r2SCAN+rVV10 predicts that a bilayer of GaSe-type GaInTe2 (Te-In-Ga-Te from the bottom) on GaSe-type GaInTe2 (Te-Ga-In-Te from the bottom) sliding from AbbA BaaB to AbbA CbbC stacking (sites lettered from the bottom, anions in capitals) (remark: not checked against measurements; the shear stress is rough) has a peak interlayer shear stress (out of AbbA BaaB stacking) of 258 MPa.
r2SCAN+rVV10 gives a bilayer of GaSe-type GaInS2 (S-Ga-In-S from the bottom) on SnS2 sliding from AbC AccA to AbC BaaB stacking (sites lettered from the bottom, anions in capitals, strained to a common lattice) (remark: not checked against measurements; the shear stress is rough) a peak interlayer shear stress out of AbC AccA stacking of 325 MPa.
LDA gives an antiparallel bilayer of CdI2-type ZnCl2 on GaS sliding from AbbA BaC to AbbA CbA stacking (sites lettered from the bottom, anions in capitals, strained to a common lattice) (remark: not checked against measurements) a peak interlayer shear stress (out of AbbA BaC stacking) of 246 MPa.